Simulation summary

compound & case & theory & remark & result \\
\hline
H interstitial near the a-SiO2/β-Ga2O3(010) interface & 1.6 Å into the amorphous SiO2 from interface 2, bonded to 1 O at charge +1, bonded to 1 Ga at charge -1 & TASK & one site in one model; a metastable level in HSE06; includes a wider rearrangement of the stack; the H stays a proton, with its electrons on the stack's own atoms; its depth differs with its charge; the same calculation in HSE06 missed its lab check & (0/-1) charge transition level above the VBM of β-Ga2O3 1.79 eV \\
Sn on Ga's site near the interface of amorphous Al2O3 on β-Ga2O3(-201) & 0.5 Å into the β-Ga2O3 from interface 1 & HISS & one site in one model; the same calculation in HSE06 missed its lab check & (+1/-1) charge transition level above the VBM of β-Ga2O3 5.28 eV \\